First-principles data

[GGA-PBEsol] orthorhombic Ga4TeSeS2 [Amm2]: energy relative to the ordered Fmm2 structure = -8.949 meV per atom
[LDA] hexagonal CdIn2GeO6 [P-6m2]: average DOS within approximately ±0.2 eV of the Fermi level = 0.086 states/eV per atom
[LDA] tetragonal ZrSnSe4 [P-4m2], at p = 4 GPa: average DOS within approximately ±0.2 eV of the Fermi level = 0.189 states/eV per atom
[SevenNet-0 (machine-learned potential)] WMo [Cmme]: lowest Γ-point phonon frequency excluding acoustic modes (imaginary reported as negative) = 59.58 cm⁻¹
[GGA-PBE] rhombohedral Cd2SnGeO6 [R3], at p = 4 GPa: relative volume variation = -2.512 %
[vdW-DF-C09] cubic Au3Cd [Pm-3m], at p = 6 GPa (remark: without LO-TO splitting): highest phonon wavenumber at q = 0 (without LO–TO splitting) = 181 cm⁻¹
[LDA] cubic Tl2TeCl6 [Fm-3m], [001] axis strained by +2%, remaining dimensions unchanged: CBM effective mass = 0.43 m_e
[GGA-PBEsol] monoclinic GaAl2PAs2 [Cm]: hole eff. mass (directional harmonic avg.) = 0.224 m_e, VRH shear modulus G = 42.85 GPa, VRH Young's modulus = 108.3 GPa, Poisson's ratio νH in the Hill approximation = 0.263, Vickers hardness HV from an empirical formula = 6.471 GPa